First-principles data

In<sub>2</sub>AlNSb<sub>2</sub> (space group #119) | LDA | formation energy: 0.04 eV per atom
CsAgTe (space group #187) | LDA | theoretical band gap: 0.44 eV
NiCu<sub>2</sub> (space group #139), -1.6% strain applied along the [110] axis | HSE06 | theoretical band gap: 0.00 eV
KNaSrSn (space group #216) | HSE06 (remark: doubtful: it includes the strain energy of another functional's geometry) | formation energy: -0.31 eV per atom
BaVNiP<sub>2</sub> (space group #119) | r²SCAN | volume: 19.5 Å³ per atom
Rb<sub>2</sub>KWS<sub>4</sub> (space group #121) | PET-MAD-S 1.6 (machine-learned potential) | formation energy: -1.16 eV per atom
WRh (space group #51) | MN15-L | theoretical band gap: 0.00 eV; vs observed: WRh (phase not stated): band gap 0 eV (a metal, no gap)
Sc<sub>2</sub>C (discandium carbide) (space group #194) | r²SCAN | volume: 18.0 Å³ per atom
ordered K<sub>0.5</sub>Li<sub>0.5</sub>InSe<sub>2</sub> (space group #82) | PBEsol | volume: 29.0 Å³ per atom
ordered Ge<sub>0.4375</sub>Sn<sub>0.5625</sub> (space group #156) | r²SCAN | formation energy: 0.06 eV per atom
Ag<sub>2</sub>CuAl (space group #123) | OFR2 | volume: 14.9 Å³ per atom
ordered In<sub>0.6</sub>Ga<sub>0.4</sub>P<sub>0.4</sub>Sb<sub>0.6</sub> (space group #160) | LAK (remark: doubtful: it includes the strain energy of another functional's geometry) | formation energy: -0.21 eV per atom
PdRh<sub>2</sub>Ga<sub>3</sub> (space group #123) | PBEsol | resistivity times mean free path, ρλ (along c): 10.77 10⁻¹⁶ Ω m²
Rb<sub>2</sub>Te (dirubidium telluride) (space group #129) | LDA | formation energy: -0.98 eV per atom
K<sub>2</sub>Cd<sub>2</sub>OSe<sub>2</sub> (space group #12), under biaxial strain of +3% in the (010) plane, other dimensions fixed | r²SCAN (remark: without LO-TO splitting) | highest zone-center phonon: 544 cm⁻¹
La<sub>4</sub>O (space group #221), (110) plane strained biaxially by -0.8% | PBEsol (remark: without LO-TO splitting) | highest zone-center phonon: 299 cm⁻¹
K<sub>6</sub>Hg<sub>3</sub>O (space group #12), at 3 GPa | r²SCAN | density of states within about 0.2 eV of the Fermi level: 0.498 states/eV per atom
NaFeO<sub>3</sub> (space group #148) | HSE06 | theoretical band gap: 2.68 eV
LaInO<sub>3</sub> (lanthanum indium oxide) (space group #194) | LAK | theoretical smallest direct gap: 3.105 eV
MoNi<sub>6</sub>Zn (space group #123), with the lattice vectors of MoPd<sub>6</sub>Zn | r²SCAN (remark: doubtful: the average over energy may be far from the value at the Fermi level itself, and can even change the other way) | density of states within about 0.2 eV of the Fermi level: 0.669 states/eV per atom
Mg2Cd3HgSe6 (space group P3m1) | PET-OMat-S (machine-learned potential) (remark: without LO-TO splitting) | highest zone-center phonon: 291 cm⁻¹
TiP<sub>2</sub>O<sub>6</sub>F<sub>2</sub> (space group #164), under biaxial strain of +1.5% in the (0001) plane, other dimensions fixed | HSE06+D3 (remark: without LO-TO splitting) | highest zone-center phonon: 1160 cm⁻¹
SnPb7Si4 (space group P1) | WC | density of states within about 0.4 eV of the Fermi level: 0.393 states/eV per atom
NbMoSi<sub>4</sub> (space group #12) | r²SCAN | lattice constant a: 8.629 Å | lattice constant b: 3.229 Å | lattice constant c: 6.498 Å | density: 5.959 g/cm³ | mean distance to the nearest neighbour: 2.631 Å | β of the conventional cell: 112.0 °
SrAl<sub>2</sub>P<sub>2</sub> (space group #166), with the lattice vectors of SrIn<sub>2</sub>P<sub>2</sub> | PBEsol+D3(BJ) (remark: without LO-TO splitting) | highest zone-center phonon: 403 cm⁻¹
ordered In<sub>0.5</sub>Ga<sub>0.5</sub>P<sub>0.25</sub>Sb<sub>0.75</sub> (space group #8) | SevenNet-l3i5 (machine-learned potential) | bulk modulus: 39 GPa
Cs<sub>2</sub>Sr<sub>2</sub>BiAs (space group #99) | PET-OMAD-S (machine-learned potential) | formation energy: -0.77 eV per atom
ScRhFeCd (space group #216) | r2SCAN+rVV10 | volume: 16.2 Å³ per atom
Ru<sub>2</sub>Co (space group #189) | HSE06 (remark: doubtful: it includes the strain energy of another functional's geometry) | formation energy: 0.46 eV per atom
Mg<sub>3</sub>Y<sub>4</sub>Al (space group #123) | mBEEF | volume: 26.4 Å³ per atom
rhombohedral tetraaluminium tricarbide (space group #166), (11-20) plane strained biaxially by +0.75% | DD-r2SCANH | theoretical smallest direct gap: 3.105 eV
NaCl-type hafnium(IV) carbide, +1% strain applied along the [110] axis | PET-OMat-S (machine-learned potential) | energy relative to the unstrained cell: 1.468 meV/atom | uniaxial stress, positive in tension: 3.791 GPa